DFT results

We ran RPBE ΔSCF on r²SCAN+rVV10 geometries on a C atom (in C3H9Si; bonded to 3 H and Si; one of 3 alike) of reacted SiMe3Cl (split into C3H9Si (on O) and Cl (on Ir)) on p(2×2)-O/Ir(111) (0.25 ML, fcc hollow) (surface coverage 0.98 nm⁻²) (remark: its lab check passed, but had no case like this; other products may be lower) and found that its C 1s BE (vs. E_F, one-point calibration to experiment) is 283.49 eV.

When a C atom (in C4H12HfO4; bonded to 3 H and O; C-O 1.40 Å; one of 3 alike) of reacted Hf(OMe)4 (split into C3H9HfO3 (on O) and CH3O (on Si)) on F/a-SiO2 at 4.1 F atoms nm⁻² (surface coverage 0.69 nm⁻²) is calculated with r²SCAN ΔSCF on r²SCAN+rVV10 geometries (remark: its lab check passed, but had no case like this; one small patch, and a learned potential made the glass; the surface is metastable, as it has a lower form; other products may be lower), the C 1s XPS binding energy referred to the vacuum level of the surface before adsorption and calibrated to a single measured peak is 291.91 eV.

We ran RPBE ΔSCF on r²SCAN+rVV10 geometries on a C atom (in C2H6N; bonded to 3 H and N; C-N 1.45 Å) of the adsorbed product of the step Ta(NMe2)5 → Ta(NMe2)4* + NMe2* on pristine ruthenium (0001) substrate (surface coverage 0.99 nm⁻²) (remark: its lab check passed, but had no case like this; the product may have lower forms) and found that its C 1s BE (vs. E_F, one-point calibration to experiment) is 285.66 eV.

We ran r²SCAN ΔSCF on r²SCAN+rVV10 geometries on a C atom (in C4H10Al; bonded to 3 H and C; 3.9 Å above the adsorbate-free surface's top heavy atom) of reacted AlEt3 (split into C4H10Al (on Mo) and C2H5 (on Mo)) on pristine molybdenum (110) substrate (surface coverage 0.89 nm⁻²) (remark: its lab check passed, but had no case like this; other products may be lower) and found that its C 1s BE (vs. E_F, one-point calibration to experiment) is 284.47 eV.